First-principles data

Compound, Symmetry, System, Method, Remark, Effective mass of electrons [mₑ], measured
InGa2Al2P5, C222, -, PBEsol, doubtful: it relaxed to a cell whose proportions differ from the given one's by over 8%, 0.36, -
perovskite potassium metatantalate, -, -, HSE06, -, 0.41, "electron mass = 0.5 m_e (density-of-states, degenerate n-type, Schottky barrier tunnelling)"
CaZn2O3, Immm, on the lattice of SrZn2O3, MGGAC, -, 0.29, -
Hf₄Pt₄TlInSb₂, I4̄, -, r2SCAN, doubtful, 0.75, -
orthorhombic strontium zirconium trioxide, Pnma, "+3% biaxial strain in (100), no Poisson relaxation", GLLB-SC, -, 0.77, -
Ca3NiO4, R-3c, -, PBEsol, -, 2.60, -
C₄H₃N₃, Pc, +1.5% strain applied along the [001] axis, r2SCAN+D3(BJ), doubtful, 3.37, -
Cd₄MgSTe₄, R3m, -, HSE06, -, 0.15, -
AlGa₂N₃ (aluminum gallium nitride), Cmc2₁, -, PBEsol, -, 0.23, -
Cs₆OSe₂, P3̄m1, at 1 GPa, mBEEF, -, 0.48, -
CH₄N₂O, Pnma, -, OFR2, -, 0.96, -
In₂Mg₂O₅ (indium magnesium oxide), P3̄m1, -, LDA, -, 0.26, -
Ge₂Si₃, Imma, -, r2SCAN, -, 0.22, -
Na₂ScBiSe₂S₂, P2/m, -, PBEsol, doubtful, 0.71, -
Al₄ZrGeS₁₀, Amm2, -, TASK, doubtful, 1.24, -
NaAc₂FeO₆ (sodium actinium iron oxide), Fm3̄m, -, HSE06, not the ground state, 0.73, -
Ag₂HfWO₆ (silver hafnium tungsten oxide), R3, -, MGGAC, -, 1.04, -
SnWO₅ (tin tungsten oxide), C2, +3% strain applied along the [010] axis, PBEsol, -, 1.28, -
MgZrTe2, P63/mmc, at 2 GPa, PBEsol, doubtful: the gap is so narrow that the bands may be inverted, 0.63, -
Bi₄Sb₂Se₃, P3̄m1, -, LDA, -, 0.07, -
ZnSn₃O₄ (zinc tin oxide), I4mm, -, HSE06+D3(BJ), -, 0.32, -
TiSnPt2S8, C2/m, +1.6% uniaxial strain along [001], r2SCAN, -, 0.41, -
Ca₂AsI, P3m1, +2.25% shear deformation between [0001] and [11̄00], r2SCAN+SOC, doubtful, 0.76, -
NaMgAsO₄, I4̄, -, PBEsol, -, 0.48, -
LiCd₂InSe₄ (lithium cadmium indium selenide), I4̄2m, (001)-plane biaxial strain: +3%, HSE06, -, 0.17, -
Bi₂Te₃ (dibismuth tritelluride), R3̄c, -, PBEsol, -, 0.13, "Bi2Te3 (tetradymite, R-3m): electron mass = 0.58 m_e (density-of-states)"
Cu3AuS2, R32, "+4.5% uniaxial strain along [0001], other dimensions held", PBEsol, -, 0.56, -
C₆H₆N₂O₂Te, P1̄, "+2% biaxial strain in (001), no Poisson relaxation", HSE06+D3(BJ), -, 2.07, -
SrPbCl₆ (strontium lead chloride), R3̄, -, optPBE-vdW, -, 0.95, -
Ta3V3N10, Amm2, +1% biaxial strain in the (001) plane, TM, doubtful, 0.68, -
rhombohedral bismuth iron oxide, R3c, -, PBEsol, -, 3.88, -
2H-copper aluminum dioxide, P6₃/mmc, "+1.5% biaxial strain in (101̄0), no Poisson relaxation", SCAN+rVV10, -, 0.67, -